DFT results

Q: What does HSE06-D3(BJ)//r2SCAN+rVV10 give for the etch step (*O)3SiF + CH2F2(g) → (*O)2SiF2 + *OCH2F (CH2F2 breaking the Si-O back bond) on a-SiO2 with 4.1 surface OH sites per nm² (reacting Si: initial d(Si-F) = 1.58 Å, d(Si-O) = 1.60, 1.61, 1.63 Å, 1.63 Å bond broken, 1.45 nm² supercell) (remark: one patch of a glass that a learned potential made; one site of one small amorphous model; the reference surface relaxed to a lower form; the surface is metastable, as it has a lower form)?
A: The calculated gap between the highest occupied and lowest unoccupied levels of the thin slab before reaction, including surface states is 7.35 eV, the E_HOMO (slab, before reaction, vs. vacuum) is -9.27 eV, the pre-reaction lowest unoccupied energy level of the slab with respect to vacuum is -1.92 eV, the calculated HOMO–LUMO gap of the thin slab at the transition state, including surface states is 3.34 eV and the calculated energy gap Eg of the thin slab with its surface states after reaction, before product desorption is 7.18 eV.

Q: What does HSE06-D3(BJ)//r2SCAN+rVV10 give for the etch step (*Si)GeCl3 + H2O(g) → *SiH + GeCl3(OH)(g) (H2O breaking the last Ge-Si back bond) on Si(111) with a single hydrogen atom chemisorbed on each first-layer silicon atom (cell area 1.15 nm²) (remark: its k-points omit Γ, so the gap may be too wide)?
A: The calculated gap between the highest occupied and lowest unoccupied levels of the thin slab before reaction, including surface states is 1.85 eV, the E_HOMO (slab, before reaction, vs. vacuum) is -5.97 eV, the pre-reaction lowest unoccupied energy level of the slab with respect to vacuum is -4.12 eV, the calculated HOMO–LUMO gap of the thin slab at the transition state, including surface states is 1.55 eV, the calculated Eg (thin slab with surface states, after the step, any gaseous product desorbed) is 1.85 eV and the slab HOMO energy vs. vacuum after reaction, with any gas-phase product removed is -5.27 eV.